{"compound": "(1 1 0)-oriented CrMnAl2 surface", "space_group": "P4mm", "system": "4.1 Å thick film", "method": "PET-OMat-S (machine-learned potential)", "surface energy [J/m²]": 1.71}
{"compound": "(0 1 0)-oriented Cd5ZnO6 surface", "space_group": "C2/m", "system": "14.7 Å thick film", "method": "r²SCAN", "surface energy [J/m²]": 1.37}
{"compound": "(0 0 1)-oriented CaLaSi2 surface", "space_group": "Cmcm", "system": "9.8 Å thick film", "method": "BLYP", "remark": "doubtful: it includes the strain energy of another functional's geometry", "surface energy [J/m²]": 0.74}
{"compound": "(0 0 1)-oriented Zr3CoBi surface", "space_group": "P2_1/m", "system": "13.9 Å thick film", "method": "AM05", "remark": "doubtful: it includes the strain energy of another functional's geometry", "surface energy [J/m²]": 1.37}
{"compound": "(10-10)-oriented Y2CuAl3 surface", "space_group": "P6_3/mmc", "system": "9.5 Å thick film", "method": "r²SCAN", "surface energy [J/m²]": 1.32}
{"compound": "(0 0 1)-oriented Ti5NbRu6 surface", "space_group": "Immm", "system": "13.0 Å thick film", "method": "PET-MAD-S 1.6 (machine-learned potential)", "surface energy [J/m²]": 2.67}
{"compound": "(0 0 1)-oriented VSnS4 surface", "space_group": "P2_1/c", "system": "6.2 Å thick film", "method": "vdW-DF-cx", "remark": "doubtful: it includes the strain energy of another functional's geometry", "surface energy [J/m²]": 0.45}
{"compound": "(0 0 1)-oriented CuIn2Sb2 surface", "space_group": "P2_1/c", "system": "11.2 Å thick film", "method": "PET-OMAD-S (machine-learned potential)", "surface energy [J/m²]": 0.47}
{"compound": "(1 0 0)-oriented AuAg2Sn surface", "space_group": "I-4m2", "system": "4.3 Å thick film", "method": "r2SCAN+rVV10", "surface energy [J/m²]": 0.96}
{"compound": "K2IrBr6", "space_group": "C2/m", "system": "(001) surface, 5.9 Å film", "method": "HSE06", "remark": "doubtful: it includes the strain energy of another functional's geometry", "surface energy [J/m²]": 0.05}
{"compound": "(0 0 1)-oriented CrNi2 surface", "space_group": "I4/mmm", "system": "21.3 Å thick film", "method": "MACE-MPA-0 (machine-learned potential)", "surface energy [J/m²]": 2.59}
{"compound": "(1 1 0)-oriented HfTiCu surface", "space_group": "P4/nmm", "system": "8.6 Å thick film", "method": "r2SCAN+rVV10", "surface energy [J/m²]": 2.32}
{"compound": "Sn5S6", "space_group": "C2/m", "system": "(110) surface, 11.8 Å film", "method": "HSE06", "remark": "doubtful: the cells may differ in a second way, such as a distortion that only some of them made, so their differences needn't come from the stated change", "surface energy [J/m²]": 0.02}
{"compound": "(1 0 0)-oriented Y2IrSi2 surface", "space_group": "P4/mbm", "system": "9.7 Å thick film", "method": "r²SCAN", "surface energy [J/m²]": 1.57}
{"compound": "(10-10)-oriented PdNiCu2 surface", "space_group": "R-3m", "system": "6.7 Å thick film", "method": "HISS", "remark": "doubtful: it includes the strain energy of another functional's geometry", "surface energy [J/m²]": 1.32}
{"compound": "(1 1 0)-oriented Heusler MnRu2Ga surface", "space_group": "Fm-3m", "system": "6.3 Å thick film", "method": "PET-OMat-S (machine-learned potential)", "remark": "not the ground state", "surface energy [J/m²]": 2.28}
{"compound": "Bi4S3Se3", "space_group": "Pmc21", "system": "(010) surface, 11.5 Å film", "method": "BEEF-vdW", "remark": "doubtful: it includes the strain energy of another functional's geometry", "surface energy [J/m²]": 0.23}
{"compound": "(1 1 0)-oriented ordered Ba0.5Sr0.5Al surface", "space_group": "Cmcm", "system": "13.1 Å thick film", "method": "WC", "remark": "doubtful: it includes the strain energy of another functional's geometry", "surface energy [J/m²]": 0.65}
{"compound": "(11-20)-oriented Rh2Sn3 surface", "space_group": "P6_3/mmc", "system": "8.3 Å thick film", "method": "PBEsol", "surface energy [J/m²]": 1.23}
{"compound": "(0 1 0)-oriented CsCuAs surface", "space_group": "C2/m", "system": "4.1 Å thick film", "method": "r²SCAN", "surface energy [J/m²]": 0.61}
{"compound": "(1 0 0)-oriented Zr2PdSi2 surface", "space_group": "Immm", "system": "7.6 Å thick film", "method": "LDA", "remark": "doubtful: it includes the strain energy of another functional's geometry", "surface energy [J/m²]": 2.50}
{"compound": "(10-10)-oriented BaAu5 surface", "space_group": "P6/mmm", "system": "8.0 Å thick film", "method": "r2SCAN+rVV10", "remark": "doubtful: it includes the strain energy of another functional's geometry", "surface energy [J/m²]": 1.26}
{"compound": "(1 0 0)-oriented ordered Hf0.5Ti0.5Ni surface", "space_group": "P2_1/m", "system": "9.5 Å thick film", "method": "r2SCAN+rVV10", "surface energy [J/m²]": 2.06}
{"compound": "(1 0 0)-oriented TiCoNiZn surface", "space_group": "I-4m2", "system": "7.7 Å thick film", "method": "vdW-DF-C09", "remark": "doubtful: it includes the strain energy of another functional's geometry", "surface energy [J/m²]": 2.85}
{"compound": "(1 0 0)-oriented Ba2Mg6In surface", "space_group": "C2/m", "system": "10.6 Å thick film", "method": "r2SCAN+D3(BJ)", "surface energy [J/m²]": 0.60}
{"compound": "ZrNi2Si2", "space_group": "I4/mmm", "system": "(100) surface, 9.3 Å film", "method": "r²SCAN", "surface energy [J/m²]": 2.40}
{"compound": "(1 0 0)-oriented Ti3TaW4 surface", "space_group": "Cmm2", "system": "4.7 Å thick film", "method": "MACE-MPA-0 (machine-learned potential)", "surface energy [J/m²]": 2.84}
{"compound": "Pd3Ag4", "space_group": "Immm", "system": "(100) surface, 7.0 Å film", "method": "PET-OMat-S (machine-learned potential)", "surface energy [J/m²]": 1.15}
{"compound": "(1 1 0)-oriented Hf2ZrC3 surface", "space_group": "I4/mmm", "system": "4.6 Å thick film", "method": "PBEsol", "surface energy [J/m²]": 2.02}
{"compound": "La2Pd2Sn", "space_group": "P4/mbm", "system": "(101) surface, 12.2 Å film", "method": "r²SCAN", "surface energy [J/m²]": 1.08}
{"compound": "NbInS2", "space_group": "P-6m2", "system": "(11-20) surface, 9.8 Å film", "method": "HSE12s", "remark": "doubtful: it includes the strain energy of another functional's geometry", "surface energy [J/m²]": 1.10}
{"compound": "(10-10)-oriented Mg4NiAu2 surface", "space_group": "R-3m", "system": "5.2 Å thick film", "method": "r²SCAN", "surface energy [J/m²]": 1.17}